Simulation summary

tetragonal La2 Ni1 Sb4 (P-4m2) was studied in r²SCAN+rVV10, where its Vzz(La) equals 1.01 ×10²¹ V/m², its asymmetry parameter η of the La EFG tensor equals 0.82, its La quadrupolar coupling magnitude equals 5.04 MHz, its highest nuclear quadrupole resonance frequency of lanthanum equals 1.00 MHz, its Vzz(Ni) equals 0.79 ×10²¹ V/m² and its asymmetry parameter η of the Ni EFG tensor equals 0.00.

high-temperature tetragonal La2NiO4 was studied in r²SCAN+U, where its Vzz(La) equals -15.8 ×10²¹ V/m², its asymmetry parameter η of the La EFG tensor equals 0.00, its La quadrupolar coupling magnitude equals 78.6 MHz, its highest nuclear quadrupole resonance frequency of lanthanum equals 16.9 MHz, its Vzz(Ni) equals 10.7 ×10²¹ V/m² and its asymmetry parameter η of the Ni EFG tensor equals 0.00.

Within r2SCAN, orthorhombic C1 Ge1 Hf3 (Cmcm) is found to have a Vzz(Ge) of -1.70 ×10²¹ V/m², an asymmetry parameter η of the Ge EFG tensor of 0.20, a Ge quadrupolar coupling magnitude of 8.06 MHz, a highest nuclear quadrupole resonance frequency of germanium of 1.34 MHz, a Vzz(C) of -0.48 ×10²¹ V/m² and an asymmetry parameter η of the C EFG tensor of 0.48.

Within r2SCAN, tetragonal Ca2 Ge1 Ni4 Sb3 (P-4m2) is found to have a Vzz(Ca) of 0.61 ×10²¹ V/m², an asymmetry parameter η of the Ca EFG tensor of 0.46, a Ca quadrupolar coupling magnitude of 0.607 MHz, a highest nuclear quadrupole resonance frequency of calcium of 0.127 MHz, a Vzz(Ge) of -9.92 ×10²¹ V/m² and an asymmetry parameter η of the Ge EFG tensor of 0.00.

Ba4Sn9Bi3 (P63/mmc) was studied in r2SCAN, where its Vzz(Bi) equals 64.6 ×10²¹ V/m², its asymmetry parameter η of the Bi EFG tensor equals 0.37, its Bi quadrupolar coupling magnitude equals 659 MHz and its highest nuclear quadrupole resonance frequency of bismuth equals 109 MHz.

tetragonal B2 Rh5 Sn1 Zn2 (P4/mbm) was studied in r2SCAN, where its Vzz(Zn) equals 1.43 ×10²¹ V/m², its asymmetry parameter η of the Zn EFG tensor equals 0.79, its Zn quadrupolar coupling magnitude equals 4.22 MHz, its highest nuclear quadrupole resonance frequency of zinc equals 1.16 MHz, its Vzz(Sn) equals 11.2 ×10²¹ V/m² and its asymmetry parameter η of the Sn EFG tensor equals 0.00.

Within r2SCAN, tetragonal Nb2 Ni1 Pt9 (P4/mmm) is found to have a Vzz(Nb) of -0.03 ×10²¹ V/m², a Vzz(Ni) of -11.9 ×10²¹ V/m², an asymmetry parameter η of the Ni EFG tensor of 0.02, a Ni quadrupolar coupling magnitude of 46.6 MHz and a highest nuclear quadrupole resonance frequency of nickel of 23.3 MHz.

C7H8BrNO2S (P21/c) was studied in r²SCAN+rVV10, where its Vzz(N) equals -9.66 ×10²¹ V/m², its asymmetry parameter η of the N EFG tensor equals 0.32, its N quadrupolar coupling magnitude equals 4.78 MHz, its highest nuclear quadrupole resonance frequency of nitrogen equals 3.97 MHz, its Vzz(S) equals 4.11 ×10²¹ V/m² and its asymmetry parameter η of the S EFG tensor equals 0.45.

Within r²SCAN+U, BiCoF6 (P-1) is found to have a Vzz(Bi) of -6.99 ×10²¹ V/m², an asymmetry parameter η of the Bi EFG tensor of 0.17, a Bi quadrupolar coupling magnitude of 71.3 MHz, a highest nuclear quadrupole resonance frequency of bismuth of 11.9 MHz, a Vzz(Co) of 24.0 ×10²¹ V/m² and an asymmetry parameter η of the Co EFG tensor of 0.07.

monoclinic C8H17BrN2 (P21) was studied in r²SCAN+rVV10, where its Vzz(Br) equals -1.06 ×10²¹ V/m², its asymmetry parameter η of the Br EFG tensor equals 0.86, its Br quadrupolar coupling magnitude equals 7.94 MHz and its highest nuclear quadrupole resonance frequency of bromine equals 4.44 MHz.

rhombohedral As3 La8 Pd1 Te4 (R-3m) was studied in r²SCAN+rVV10, where its Vzz(As) equals -1.20 ×10²¹ V/m², its asymmetry parameter η of the As EFG tensor equals 0.89, its As quadrupolar coupling magnitude equals 9.02 MHz and its highest nuclear quadrupole resonance frequency of arsenic equals 5.08 MHz.

monoclinic Bi1 Cl1 Mn1 Se2 (C2/m) was studied in r²SCAN+rVV10, where its Vzz(Bi) equals -21.4 ×10²¹ V/m², its asymmetry parameter η of the Bi EFG tensor equals 0.22, its Bi quadrupolar coupling magnitude equals 218 MHz, its highest nuclear quadrupole resonance frequency of bismuth equals 36.2 MHz, its Vzz(Cl) equals -6.47 ×10²¹ V/m² and its asymmetry parameter η of the Cl EFG tensor equals 0.63.

triclinic La1 Na1 O8 Ru2 (P1) was studied in r2SCAN, where its Vzz(Na) equals 0.63 ×10²¹ V/m², its asymmetry parameter η of the Na EFG tensor equals 0.22, its Na quadrupolar coupling magnitude equals 1.58 MHz, its highest nuclear quadrupole resonance frequency of sodium equals 0.794 MHz, its Vzz(La) equals 9.96 ×10²¹ V/m² and its asymmetry parameter η of the La EFG tensor equals 0.32.

Sc2AgZn2 (P4/mbm) was studied in r2SCAN, where its Vzz(Zn) equals -1.37 ×10²¹ V/m², its asymmetry parameter η of the Zn EFG tensor equals 0.13, its Zn quadrupolar coupling magnitude equals 4.03 MHz and its highest nuclear quadrupole resonance frequency of zinc equals 1.21 MHz.

hexagonal In3 Sc2 Zn3 (P-6m2) was studied in r2SCAN, where its Vzz(Zn) equals 3.31 ×10²¹ V/m², its asymmetry parameter η of the Zn EFG tensor equals 0.35, its Zn quadrupolar coupling magnitude equals 9.77 MHz, its highest nuclear quadrupole resonance frequency of zinc equals 2.87 MHz, its Vzz(In) equals 8.56 ×10²¹ V/m² and its asymmetry parameter η of the In EFG tensor equals 0.35.

tetragonal Ir2 La1 P1 Sn1 (P4/nmm) was studied in r2SCAN, where its Vzz(La) equals 8.24 ×10²¹ V/m², its asymmetry parameter η of the La EFG tensor equals 0.00, its La quadrupolar coupling magnitude equals 41.1 MHz, its highest nuclear quadrupole resonance frequency of lanthanum equals 8.80 MHz, its Vzz(Sn) equals -11.4 ×10²¹ V/m² and its asymmetry parameter η of the Sn EFG tensor equals 0.00.